First-principles data

formula; space group; case; method; remark; result
polar orthorhombic (Pca21) HfO2 with Sr on 6.25% of the cation sites and compensating vacancies on 3.12% of the O sites; -; 0 GPa, one Hf30Sr2O62 quasirandom supercell, spatially uniform +P to −P switching, cross-plane oxygen motion through Pbcm; r2SCAN; "the same calculation in r2SCAN+rVV10 missed its lab check; real films switch at far lower fields"; "homogeneous-switching coercive field from the path's steepest slope, forward 19.0 MV/cm; intrinsic E_c from the steepest slope of the path (backward) 19.0 MV/cm"
Si(100)-2×1 with the dangling bond of every dimer atom saturated by one F; -; etch step (*Si)2(*SiF)Si• + NF3(g) → (*Si)2(*SiF)SiF + NF2(g) (the dangling bond taking F from NF3), 1.18 nm² slab model; r2SCAN+rVV10; its k-points omit Γ, so the gap may be too wide; lowest unoccupied energy level of the slab relative to vacuum after the reaction step and removal of any gaseous product -5.34 eV
amorphous Ga-Zn-O with Ga:Zn = 1:2; -; "Zn atom (bonded to 5 O; to 4 O without the defect; 2.52 Å from the defect) at interstitial H (charge +1; as a hydroxyl; nearest metals Ga at 2.4 Å, Zn at 2.5 Å, Zn at 2.5 Å, Zn at 2.6 Å and Zn at 2.8 Å)"; HSE06 on r2SCAN geometries; "such values missed their lab check; a learned potential made the glass; includes a lasting rearrangement of the glass"; nuclear quadrupole coupling constant C_Q of ⁶⁷Zn -17.3 MHz
gaseous Hf(MeCp); -; name: (methylcyclopentadienyl)hafnium; B2GP-PLYP-D3(BJ)//ωB97X-D3(BJ); "not checked against measurements; spin-contaminated; a ground state's spin is unsure"; adiabatic ionization energy (AIE) 5.83 eV
bare W(110); -; "tricarbonyl(trimethylenemethane)ruthenium adsorbed on a full inhibitor layer of 3-hexyne (bound by hexyne → C6H9* + ½ H2; 3.4 per nm²), 1.48 nm² cell"; transition-state theory on r2SCAN+rVV10; "not checked against measurements; with estimated vibrations"; log10 of the first-order rate constant for molecular desorption in s⁻¹ at 150 °C 12.9
low-density non-crystalline InGaZnO4 (mass density 4.75 g/cm³); -; "H atom (neighbours Zn at 1.76 Å (which has 3 O), Zn at 1.78 Å (4 O); nearest O at 2.26 and 2.35 Å) with the most spin in its sphere at interstitial H (charge 0; as H on metal; nearest metals Zn at 1.8 Å, Zn at 1.8 Å, In at 2.7 Å, Ga at 2.9 Å and In at 3.1 Å)"; r2SCAN; "a learned potential made the glass; the structure isn't a minimum in HSE06; this form is never the stable one in HSE06"; "¹H Fermi contact hyperfine coupling 735 MHz; ¹H hyperfine interaction along the principal axis of weakest coupling 731 MHz; intermediate-magnitude principal value of the ¹H hyperfine tensor 735 MHz; ¹H A-tensor principal value (largest by absolute value) 739 MHz"
Si0.5Ge0.5(100)-(2×1):H (one H bonded to each dimer atom); -; band of the Si-H stretch of SiH bonded to two Ge and Si (one mode per cell) at the reacting site before the step Si-H* + MoO2Cl2 → Si-MoO2Cl* + HCl, A_cell = 1.2 nm²; rev-vdW-DF2; "not checked against measurements; one random arrangement of the alloy"; IR intensity per cell with the field normal to the surface 17 km/mol
LiF(100) surface; -; reaction Li* + F* + C2H6(g) → Li(C2H5)* + HF(g) at a top Li atom (originally bonded to 5 F), A = 1.18 nm² per surface cell; RPBE//r2SCAN+rVV10; not checked against measurements; ΔE of ligand uptake 3.96 eV
Li3Zn2Sn4; P6_3/mmc; cell and coordinates from the r²SCAN meta-GGA; PBEsol; -; "ballistic conductance per unit area across the (0001) plane 0.179 ×10¹⁵ S/m²; ballistic conductance per unit area across the (10-10) plane 0.263 ×10¹⁵ S/m²; ballistic conductance per unit area across the (11-20) plane 0.259 ×10¹⁵ S/m²; ballistic conductance per unit area across the (10-11) plane 0.260 ×10¹⁵ S/m²"
gaseous pentakis(dimethylamido)tantalum (Ta(NMe2)5); -; Ta atom (bonded to 5 N), in the isolated-molecule limit; PBEsol ΔSCF on r2SCAN+rVV10 geometries; "its lab check passed, but lacked some of these elements; its calibration, in a metal, may not carry over; less sure for a transition metal in a compound"; E_B(Ta 4f7/2) (E_vac = 0, calibrated to one experimental line) 28.90 eV
gaseous YO(OH)⁻; -; doublet, anion of: hydroxooxoyttrium; ωB97X-D3(BJ); -; ZPE correction 0.383 eV
methylated amorphous SiO2 with 2.8 Si-CH3/nm² and 1.4 OH/nm² (model of SiOCH); -; "reaction O-[C3H9Si]* + HfCl4 → O-HfCl3* + [C3H9Si]Cl at a full inhibitor layer of (dimethylamino)trimethylsilane (bound by SiMe3(NMe2) + H* → SiC3H9* + C2H7N; 0.7 per nm²), 10 Pa gas pressure, 1.45 nm² cell"; transition-state theory on ωB97M-V//r2SCAN+rVV10; "not checked against measurements; one patch of a glass that a learned potential made; the slab may have a lower form; with estimated vibrations"; decadic logarithm of the rate coefficient in s⁻¹ for reaction out of the adsorbed state at 250 °C 1.3
amorphous Ga-Zn-O with Ga:Zn = 1:5; -; "Ga atom (neighbours O at 1.83, 1.83 and 1.87 Å; nearest metal Zn at 2.80 Å; 1.69 Å from the defect) with the most spin in its sphere at an O vacancy (charge +1; the missing O was bonded to 1 Ga and 3 Zn; nearest metals Ga at 1.7 Å, Zn at 1.8 Å, Zn at 2.8 Å, Zn at 2.8 Å and Zn at 3.1 Å)"; HSE06 on r2SCAN geometries; "a learned potential made the glass; this form is never the stable one in HSE06"; "s-channel spin population in the atom's projector augmented-wave sphere 0.077 electrons; n_p↑ − n_p↓ within the atomic PAW sphere 0.102 electrons; d spin density integrated over the atom's PAW sphere 0.015 electrons"
gaseous InCl2(OSiH3)⁻; -; doublet, anion of: dichloro(siloxo)indium; ωB97X-D3(BJ); -; "distance from the indium centre to a ligand chlorine atom 2.435 Å; In–O separation 2.055 Å; Cl–In–Cl angle 109 degrees; smallest chlorine–indium–oxygen angle 103 degrees; largest Cl–In–O bond angle 106 degrees"
H atom transfer from adsorbed SiHF3 to the Si-terminated CoSi2(111) surface, leaving SiF3*; -; -; rev-vdW-DF2; "this method missed its lab check; DFT didn't follow the whole path"; "activation barrier relative to the adsorbed reactant 0.53 eV; transition-state energy referenced to the vapor-phase reactant 0.32 eV"
clean (111) facet of Pt; -; "reaction Ru(dmbd)(CO)3 → C9H9O3Ru* + H* (by C-H scission; Ru(dmbd)(CO)3 = tricarbonyl(2,3-dimethylbutadiene)ruthenium), slab cell with a surface area of 1.07 nm²"; RPBE//r2SCAN+rVV10; "r2SCAN+rVV10 missed its lab check on barriers; its electronic state is in doubt; the adsorbed molecule has a nearly broken bond"; barrier height measured from the adsorbed state 0.72 eV
SiCl(ads) layer on HfSi(210) (Si-term., b < c < a); -; lateral cell area: 1.07 nm²; rev-vdW-DF2; "not checked against measurements; lies above a mixture of thinner and denser layers in rev-vdW-DF2"; ΔE_f per adsorbate at θ = 5.6 nm⁻² (ref. SiH4(g), HCl(g), H2(g)) -1.32 eV
Al vacancy on Al-terminated D023 Al3Zr(103); -; lowest-energy termination, no surface reconstruction; PBEsol; "the same calculation in r2SCAN missed its lab check on pure metals' adatoms; this ideal face wouldn't be stable in equilibrium"; "activation energy for migration along [010] 0.69 eV; E_m⊥, migration barrier perpendicular to the [010] direction 1.34 eV"
vapor-phase conversion of Pt(CH3)2(CO) into PtH(SiH3)(CH3)2(CO) via SiH4 oxidative addition; -; -; ωB97X-D3(BJ); the bond is only partly broken in the product; "reaction entropy ΔS_r (298 K, 1 bar) -142.2 J/(mol K); change in zero-point energy on reaction 10.4 kJ/mol"
decomposition of adsorbed Al(N(CH3)2)2(Me-amd) to adsorbed Al(N(CH3)2)(Me-amd) and N(CH3)2 on the (110) surface of CoAl terminated by aluminum and cobalt; -; Me-amd: N,N'-dimethylacetamidinate; r2SCAN+rVV10//rev-vdW-DF2; "this method puts whole depositions too far uphill; the slab's lower magnetic state isn't used"; reaction energy for separately adsorbed reactants and products -0.71 eV
the reaction H2O* + Br* → HBr* + OH* on Mo(111); -; -; RPBE//rev-vdW-DF2; the saddle is mainly another motion than the bond's breaking; activation barrier with respect to the separately adsorbed reactants 1.56 eV
gas-phase protolysis Ni(CH2CHCH2)Cp + N2H4 → Ni(NH2NH)Cp + CH3CHCH2; -; -; r2SCAN-D4//ωB97X-D3(BJ); the same calculation in ωB97M-V missed its lab check on activation energies; enthalpy of activation at 298 K (singlet pathway, from separated reactants) 46.4 kJ/mol
solid C2H8Br2Si2 (SMILES Br[SiH2]CC[SiH2]Br); -; molecular solid, Pbca (No. 61), 4 formula units per unit cell; r2SCAN-D4//rev-vdW-DF2; the same calculation in rev-vdW-DF2 missed its lab check on differences between like compounds; "energy of sublimation in the static-lattice approximation 72.6 kJ/mol; enthalpy change on sublimation at 298 K 68.0 kJ/mol; D4 dispersion contribution to the static sublimation energy 40.0 kJ/mol"
clean strained Si(001)-(2×1), ε_∥ = −3.0%; -; reaction As (adatom) + Si (top layer) → As (top layer) + Si (adatom) (incorporation of an adatom), lateral cell area of 2.22 nm²; r2SCAN+rVV10; -; "⟨r⟩ of the As–host bonds with As in the adatom position 2.39 Å; average As–substrate bond length for As incorporated in the top layer 2.40 Å"